Calculated properties

r2SCAN meta-GGA predicts that Cu2SnF8 (C2/m) has a constant-volume specific heat capacity at 298 K of 0.579 kJ/(kg K).
r2SCAN+U and HSE06 gives Al1 Fe1 In2 O6 (R3, #146) a frequency of the highest polar LO mode of 701 cm^-1.
HSE06 with spin–orbit coupling predicts that electrons in Na2CuAs (Cmcm) has a thermopower at 900 K for a doping level of 1e+18 cm⁻³ of -620 μV K⁻¹, a thermopower at 900 K for a doping level of 1e+19 cm⁻³ of -423 μV K⁻¹, a thermopower at 900 K for a doping level of 1e+20 cm⁻³ of -235 μV K⁻¹ and a thermopower at 900 K for a doping level of 1e+21 cm⁻³ of -89 μV K⁻¹.
r2SCAN meta-GGA gives Ba2 Mo1 N4 Zn1 (Pmmn, #59) a frequency of the highest polar LO mode of 924 cm^-1.
r2SCAN+rVV10 predicts that Au1 Fr1 S3 Si1 (C2/m, #12) (temp. 300 K) has a κ$_{L}$ of 0.73 W m⁻¹ K⁻¹, an isotopically pure κ$_{ph}$ of 0.75 W m⁻¹ K⁻¹, a κ$_{lat}$ (grain size 100 nm) of 0.63 W m⁻¹ K⁻¹, a phononic thermal diffusivity of 0.58 mm²/s, a volumetric heat capacity at constant volume of 1.27 MJ/(m³ K) and a heat-capacity-weighted anharmonic linewidth (% of frequency) of 2.5.
r2SCAN meta-GGA gives Ag2 Ba2 F2 Se1 Te1 (P4mm, #99) an ω$_{max}$ of 325 cm^-1, a highest Γ-point LO phonon wavenumber of 325 cm^-1, an arithmetic mean of the phonon frequencies of 121 cm^-1, a Debye temperature from the first moment of the phonon density of states of 231 K, a largest phonon band gap of 22 cm^-1 and a zero-point energy (ZPE) of 22.4 meV atom⁻¹.
r2SCAN meta-GGA gives O1 Zr3 (P6$_{3}$22, #182) a one-dimensional r.m.s. amplitude of vibration of zirconium atoms at 0 K of 0.036 Å and a one-dimensional r.m.s. amplitude of vibration of oxygen atoms at 0 K of 0.053 Å.
HSE06 with spin–orbit coupling gives In2AlAs3 (I-4m2) a σ/τ (undoped, 600 K) of 0.00011 ×10¹⁸ per Ω m s and a σ/τ (undoped, 900 K) of 0.0064 ×10¹⁸ per Ω m s.